Simulation summary

We ran r²SCAN+rVV10 on the reaction Y* + In(CH3)3(g) → [1 In in Y's place]* + Y(CH3)3(g) at a top Y atom (originally bonded to 5 O) on bare bixbyite-type Y<sub>2</sub>O<sub>3</sub>(111) (surface area of 1.94 nm² per cell) (remark: not checked against measurements) and found that its energy change of the conversion reaction is 5.08 eV.
When the reaction Zr* + 2 In(CH3)3(g) → [2 In in Zr's place, with 2 CH3 adsorbed]* + Zr(CH3)4(g) at a top Zr atom (originally bonded to 6 O) on bare m-ZrO<sub>2</sub>(-111) surface (surface area of 1.33 nm² per cell) is calculated with RPBE//r²SCAN+rVV10 (remark: not checked against measurements; a state may be metastable), the energy change of the conversion reaction is 3.88 eV.
We ran RPBE//r²SCAN+rVV10 on the reaction Ti* + 2 Ga(CH3)3(g) → [2 Ga in Ti's place, with 2 CH3 adsorbed]* + Ti(CH3)4(g) at a top Ti atom (originally bonded to 5 O) on pristine (101) facet of anatase TiO<sub>2</sub> (surface area of 1.55 nm² per cell) (remark: not checked against measurements; a state may be metastable) and found that its energy change of the conversion reaction is 3.47 eV.